At the r2SCAN+U level, BiCo4O8 [C2/m] shows an energy above the hull (EAH) of 110 meV per atom, a calculated density of 6.29 g cm⁻³ and a spin-orbit-corrected formation energy per atom of -1.068 eV atom⁻¹.